Simulation summary

the reaction Ru(acac)* → Ru* + acac* on Ru(10-11) (acac: acetylacetonate) was studied in harmonic transition-state theory on r²SCAN+rVV10//rev-vdW-DF2 (remark: the same calculation in rev-vdW-DF2 missed its lab check on barriers; the barrier may be too low, as DFT didn't follow the whole path), where its log10 of the reverse rate constant in s⁻¹ at 300 °C, per site at unit coverages equals 4.4.

Within harmonic transition-state theory on optB88-vdW//rev-vdW-DF2, the cleavage of NH* to H* + N* on Mo(110) predosed to a coverage of 12.5 NH/nm² (1.12 nm² cell) (remark: the same calculation in rev-vdW-DF2 missed its lab check on clean surfaces' barriers) is found to have a log10 of the reverse rate constant in s⁻¹ at 300 °C, per site at unit coverages of -0.2.

Within harmonic transition-state theory on rev-vdW-DF2, the step MoO₂Br₂* + H* → MoO₂Br* + HBr* on the Si-terminated (112) facet of the tetragonal phase of MoSi₂ (remark: this method missed its lab check on barriers; the surface itself rearranges) is found to have a log10 of the reverse rate constant in s⁻¹ at 300 °C, per site at unit coverages of 7.9.

the reaction HCl* → Cl* + H* on Rh(111) was studied in harmonic transition-state theory on RPBE//rev-vdW-DF2 (remark: no saddle was found on the path), where its log10 of the reverse rate constant in s⁻¹ at 300 °C, per site at unit coverages equals 3.7 and its log₁₀ of the surface reaction probability per collision from the gas phase at 300 °C equals -2.3.

the cleavage of adsorbed SiCl₂I₂ into adsorbed SiClI₂ and one Cl adatom on the Si-terminated (021) face of TiSi₂ in the C49 structure (lattice constants ordered a < c < b) was studied in harmonic transition-state theory on rev-vdW-DF2 (remark: this method missed its lab check on barriers; the surface itself rearranges; an adsorbate has partly split; a lower path, on which other bonds change too, may exist), where its log10 of the reverse rate constant in s⁻¹ at 300 °C, per site at unit coverages equals -4.8.